Calculated properties

Calculations on TiN/HfO2 (2.5 nm)/SiO2 (0.5 nm) with 2 N in the oxygen plane and 2 Sc in the contact plane with PBEsol rigid separation yield a work of separation of 6.96 J/m².
With GGA-PBEsol, we obtain for TiC/HfO2 (1.8 nm)/SiO2 (0.7 nm) with 3 N in the oxygen plane and 4 Ta in the contact plane a work of separation of 7.33 J/m².
Calculations on CoSi2 on Si, type B, doped to 2.05 × 10²⁰ cm⁻³ with GGA-PBEsol yield a work of separation of 3.16 J/m² and a Fermi level's depth in the slab's own bands of 0.00 eV.